Computed values

Crystal; Symmetry; Theory; Unit-cell parameter a [Å]; Cell parameter along the c axis [Å]; Density ρ [g/cm^3]; Average nearest-neighbor distance [Å]
Al3AsSb2; P6_3mc; r2SCAN; 4.238; 20.98; 4.063; 2.567